Simulation summary

Crystal & Space group & System & Functional & Remark & Result \\
\hline
hexagonal GaN & - & scandium-boron pair (ScGa–BGa), charge +1, Cs symmetry, local vibrational mode: the 3rd highest of 8, mostly of atoms other than the defect's B & r²SCAN & - & fractional contribution to the mode's kinetic energy from the larger contributor of 2 nitrogen atoms 1.53 Å from the defect's boron 0.33; kinetic energy distribution (KED) fraction for the more weakly contributing of 2 N atoms located 1.53 Å from the defect B 0.32; fractional contribution to the kinetic energy of the mode from one nitrogen atom located 1.49 Å from the defect boron 0.27; KE(defect B)/KE(mode) 0.02 \\
amorphous Hf2Si2O5N2 & - & one Ar atom, at one cell's lowest site, centred 2.61 Å from the nearest atom of the undisturbed glass, closest contact Ar to O 2.81 Å, at rest & r2SCAN+rVV10 & a learned potential made the glass & QTAIM charge of Ar -0.02 e; displacement of the most displaced atom of the amorphous host 0.22 angstrom; deformation energy of the glass 0.10 eV \\
zircon (ZrSiO4) & - & phosphorus-fluorine pair (PSi–FO), charge state 0 & r²SCAN & - & net Bader charge of one silicon atom located 3.6 Å from the centre of the defect 3.14 e; net Bader charge of one oxygen atom located 3.7 Å from the centre of the defect -1.44 e; O Bader charge averaged over 3 atoms located 3.8 Å from the center of the defect -1.47 e; O Bader charge averaged over 2 atoms located 5.3 Å from the center of the defect -1.46 e; net Bader charge of one zirconium atom located 5.8 Å from the centre of the defect 2.74 e \\
InAlP2 (P-4m2) with Te on 3.12% of the P sites (6.8×10²⁰ cm⁻³) & - & ordered alloy, periodic array of neutral dopants, at the undoped r2SCAN lattice, no spin-orbit coupling & r²SCAN & not checked against measurements & ratio of doped to pristine band group velocity at the Fermi level, with supercell folding corrected for 1; Bloch spectral weight of the unfolded band at the Fermi level E_F 91 %; Te band character at E_F 2.2 %; contribution of the replaced host atom to the band at the Fermi surface before doping 1.2 % \\
clean Mo(110) surface & - & band of the C-H stretch of CH3 bonded to N (the higher in wavenumber of 2 such; 2 modes per cell) at the reacting site before the step NMe2* → MeN=CH2* + H* (earlier: NMe2 is adsorbed alone), supercell cross-section 1.1 nm² & r2SCAN+rVV10 & such values missed their lab check in r2SCAN+rVV10 & intensity-weighted mean harmonic frequency 2980 1/cm; anharmonic vibrational frequency in the Morse approximation 2827 1/cm; harmonic frequency with H replaced by D 2186 1/cm \\
monoclinic HfO2 & P21/c & sulfur-carbon pair (SO–CO), charge -1, spin 1/2, on the O site with 4 Hf at a mean 2.20 Å and the O site with 3 Hf at a mean 2.08 Å, about C1 symmetry, nucleus: Hf with 6 O at 2.09 to 2.21 Å and 1 S at 2.42 Å, 4.55 Å from the atom with the most spin & DD-PBE0 on HSE06 geometries & this charge is never the stable one & spin density integrated over the atom's Voronoi cell 0.039 electrons \\
surface reaction NH3* + F* ⟶ NH2* + HF* on the Co/Si-terminated CoSi2(110) slab & - & - & rev-vdW-DF2 & not checked against measurements & ΔE of reaction with adsorbates at infinite separation 0.95 eV \\
PbZrO3 & Pbam & interstitial Na & r2SCAN with HSE06 band edges & a lower state may be missing; the carriers may be the host's own; a further charge may be stable & single stable charge state of the dopant 1 e \\
F adsorbed on clean Si(111)-2×2 (adatom and rest-atom structure), 5.2 atoms/nm² & - & 1.53 nm^2 surface supercell & HSE06//r2SCAN+rVV10 & a rebuilt layer, which a real surface needn't reach; r2SCAN+rVV10 missed its lab check on level shifts & highest occupied state of the slab's upper half relative to the vacuum level -6.28 eV; LUMO level of the upper half of the slab relative to vacuum -4.76 eV \\
diamond-cubic Ge & Fd-3m & substitutional cobalt atom (CoGe), at the measured lattice, charge 0, spin 1/2, about C3v symmetry, nucleus: Co with 4 Ge at 2.35 to 2.38 Å, part of the defect and with the most spin & HSE06 & transition-metal guests' couplings missed their lab check; may be spin-contaminated; the orbital term is left out, and may be large & ⁵⁹Co Fermi contact coupling constant -127 MHz; ⁵⁹Co anisotropic HFCC T (A_∥ = a_iso + 2T) 44.2 MHz \\
CHCHCHCHCHCHO(a) → CHCHCCHCHCHO(a) + H(a) on the Rh(100) facet & - & - & rev-vdW-DF2 & this method missed its lab check & reaction barrier measured from the adsorbed reactant 0.49 eV \\
amorphous Si3N4 with 4.3 NH2 and 4.3 NH per nm² & - & etch step (*N)3SiF + HCl(g) → (*N)2SiClF + *NH (HCl breaking the Si-N back bond), at the Si that starts bonded to F at 1.60, N at 1.73, N at 1.76 and N at 1.78 Å, whose 1.73 Å bond breaks, 1.16 nm² cell & transition-state theory on rev-vdW-DF2//r2SCAN+rVV10 & r2SCAN+rVV10 missed its lab check on barriers; a higher saddle may lie on the way; a lower path may exist; its edge-sharing tetrahedra may be unusually reactive; one patch of a glass that a learned potential made; one site of one small amorphous model; the surface is metastable, as it has a lower form & log10 of the reaction rate per free site in s⁻¹ from the gas phase at 1 Torr and 250 °C -3.9; log10 of the reaction rate per free site in s⁻¹ from the gas phase at 1 Torr and 600 °C -1.5 \\